crystal, system, method, remark, d(Ru–O) of the reacting pair at the TS [Å], d(Ru–C) of the reacting pair at the TS [Å]
amorphous SiO₂ with 4.1 OH per 100 Å² of surface, "reaction [C4H11O2Si]* + Ru(tmm)(CO)3 → [C4H11O2Si]Ru(tmm)(CO)2* + CO (Ru(tmm)(CO)3 = tricarbonyl(trimethylenemethane)ruthenium) at a full inhibitor layer of butyltrihydroxysilane (bound by Si(nBu)(OH)3 + H* → SiC4H11O2* + H2O; 2.8 per nm²), 1.45 nm² cell", r²SCAN+rVV10, an unconfirmed saddle; one patch of a glass that a learned potential made; the slab has a lower form, 2.69, 2.78